Calculated properties

Crystal; Space group; System; Method; Remark; Result
Co1 Pt5(010) surface; Cmmm, #65; 5.8 Å film; HSE06; doubtful; spin polarisation near the Fermi level -11.23 %
Cu4 Ni2 Pt1; R3m, #160; substitutional Fe impurity at the Ni site (Fe(Ni)) (site 1 of 2), 12.5% Fe; PBEsol; doubtful; "spin polarisation near the Fermi level -13.69 %; net spin moment of the cell 3.691 μB"
ruthenium triiodide (RuI3); P6_3/mcm, #193; substitutional Mn impurity at the Ru site (Mn(Ru)), 1 in 6; r2SCAN; -; "spin polarisation near the Fermi level 37.52 %; net spin moment of the cell 1.115 μB; largest spin moment on one atom 4.244 μB"
CoNiCu3Al5; P4mm; (110) surface, 4.1 Å film; HSE06; doubtful; spin polarisation near the Fermi level -10.76 %
Co2 Ni1 Pd1; P3m1, #156; substitutional Cu impurity at the Pd site (Cu(Pd)) (next to 3 Co and 9 Pd), 25% Cu; r2SCAN; -; "spin polarisation near the Fermi level -63.84 %; net spin moment of the cell 18.35 μB; largest spin moment on one atom 2.053 μB"
Ge3 Pu1(111) surface; Pm-3m, #221; 4.8 Å film; PBEsol+D3(BJ); not the ground state; "spin polarisation near the Fermi level 75.39 %; largest spin moment on one atom 4.981 μB"
Ni4 O5 Zn1; C2/m, #12; -; PBEsol; "not the ground state; doubtful"; spin polarisation near the Fermi level -2.36 %
Fe4 Ni1 Pt1(110) surface; Pmmm, #47; 4.2 Å film; HSE06; doubtful; spin polarisation near the Fermi level -19.01 %